Computed values

With HSE06 hybrid DFT, we obtain for CsAcO2 [#164] a calculated lowest direct bandgap of 2.98 eV.